Simulation summary

With SOGGA, we obtain for IrCo8 (I4/mmm, tetragonal) a DOS near E_F (about ±0.2 eV) of 1.290 states/eV per atom, a spin polarisation of the electronic states near the Fermi level of -45.67 % and a max. atomic spin moment m_s of 1.610 μ_B. Calculations on Al2Ga2N3As (P3m1, trigonal) (-3.6% strain along the [0001] axis, no transverse cell relaxation) with OFR2 yield a DOS near E_F (about ±0.2 eV) of 0.086 states/eV per atom, a strain energy E_s of 14.38 meV/atom and a uniaxial stress (+ tensile, − compressive) of -10.19 GPa. Calculations on AsTaO4 (P-4m2, tetragonal) with mBJ (remark: doubtful) yield a harmonic average of the effective mass of holes over crystal directions of 1.422 m0. Calculations on Sr4Te3S (Pm-3m) (+1% uniaxial strain along [001]) with PBEsol (remark: without LO-TO splitting) yield a highest-frequency Γ mode without LO–TO splitting of 149 cm-1. With MS-PBEl, we obtain for FeCoPt2Ni2 (P-6m2, hexagonal) a DOS near E_F (about ±0.2 eV) of 0.725 states/eV per atom, a spin polarisation of the electronic states near the Fermi level of -59.01 % and a max. atomic spin moment m_s of 3.111 μ_B. With SevenNet-l3i5 (machine-learned potential), we obtain for Sc3Hf2TaCo6 (Cmmm, orthorhombic) a minimum optical phonon frequency ω_min at the Γ point (imaginary modes negative) of 41.81 cm-1. Calculations on Cu2SnGeO6 (Pmm2, orthorhombic) (-1.5% equibiaxial strain in (001)) with r2SCAN+rVV10 yield a DOS near E_F (about ±0.2 eV) of 0.471 states/eV per atom. Calculations on CdHg2S2Se (R3m) with HSE06 yield a theoretical E_g (direct) of 0.633 eV.